DFT results

With PBEsol on HSE06 geometries, we obtain for Cu replacing Al (Cu_Al) in α-alumina (charge -1, spin 1/2, about C1 symmetry, nucleus: Al with 6 O at 1.84 to 2.00 Å, 2.77 Å from the atom with the most spin) (remark: the isotropic part lacks core polarization) an isotropic ²⁷Al HFCC of -3.94 MHz and an axial part b of the aluminum-27 hyperfine interaction (A∥ = A_iso + 2b) of 0.68 MHz.

With PBEsol on HSE06 geometries, we obtain for Al on Hf's site next to interstitial H in monoclinic HfO2 [P21/c] (charge -1, spin 1/2, about C1 symmetry, nucleus: Al with 6 O at 1.87 to 2.13 Å, part of the defect, 4.24 Å from the atom with the most spin) (remark: this charge is never the stable one; the isotropic part lacks core polarization) an isotropic ²⁷Al HFCC of 0.40 MHz and an axial part b of the aluminum-27 hyperfine interaction (A∥ = A_iso + 2b) of 0.09 MHz.

With hybrid DFT (HSE06), we obtain for C replacing Al (C_Al) in aluminum nitride (charge -2, spin 1/2, about Cs symmetry, nucleus: Al with 4 N at 1.86 to 1.90 Å, 2.95 Å from the atom with the most spin, mean of 2 alike) (remark: this charge is never the stable one; the isotropic part lacks core polarization) an isotropic ²⁷Al HFCC of 18.0 MHz and an axial part b of the aluminum-27 hyperfine interaction (A∥ = A_iso + 2b) of 2.07 MHz.

With hybrid DFT (HSE06), we obtain for Al replacing Si neighboring C replacing Si (Al_Si–C_Si) in beta-silicon nitride (charge 0, spin 1/2, about C1 symmetry, nucleus: Al with 4 N at 1.81 to 1.93 Å, part of the defect, 3.33 Å from the atom with the most spin) (remark: the isotropic part lacks core polarization) an isotropic ²⁷Al HFCC of -4.15 MHz and an axial part b of the aluminum-27 hyperfine interaction (A∥ = A_iso + 2b) of 0.47 MHz.